Calculated properties

| Formula | Method | Shortest film–substrate distance [Å] | Interface dipole barrier [eV] |
|---|---|---|---|
| cubic Al (110) deposited on cubic KZnF3 (110), coincidence cell 2 | r2SCAN+rVV10 | 1.74 | -0.791 |